With r²SCAN+rVV10, we obtain for K2P3 (Fmmm) a highest phonon frequency of 519 cm-1, a mean phonon frequency of 194 cm-1, a Debye temperature of the mean phonon frequency of 372 K, a widest phonon gap of 143 cm-1, a zero point energy of 36.1 meV/atom and an isochoric specific heat at 298 K of 0.660 J/(g K).
With DFT (r2SCAN), we obtain for TiAl3-type InPd3 a resistivity at 300 K of 4.4 μΩ cm.